r2SCAN+rVV10 gives orthorhombic MgSrBaSbAs in Cmc2₁, no. 36 (at T = 600 K) a wavenumber below which modes carry 50% of the heat in a polycrystal with 100 nm grains of 46 cm-1 and a wavenumber below which modes carry 90% of the heat in a polycrystal with 100 nm grains of 101 cm-1.
DFT-r2SCAN predicts that SrGeOS in Pbcm (at 600 K) has a median phonon mean free path for heat conduction of 18 nm, a thermal-conductivity-weighted median phonon group velocity of 2.2 km/s and a median lifetime of heat-carrying phonons of 6.8 ps.
HSE06 + SOC predicts that holes in paraelectric SbSI in Pnma, no. 62 has a peak τ-scaled power factor σS²/τ at 300 K of 15 ×10¹⁰ W/(m K² s), a peak τ-scaled power factor σS²/τ at 600 K of 35 ×10¹⁰ W/(m K² s) and a peak τ-scaled power factor σS²/τ at 900 K of 49 ×10¹⁰ W/(m K² s).
DFT-HSE06 predicts that Ca3MoO6 in R-3 has a clamped-ion dielectric permittivity ε(∞) of 3.74, an optical refractive index of 1.93, a n_max − n_min of 0.045, a below-gap reflectance of 0.101 and an electronic dipole polarizability of 15.7 Å³ per formula unit.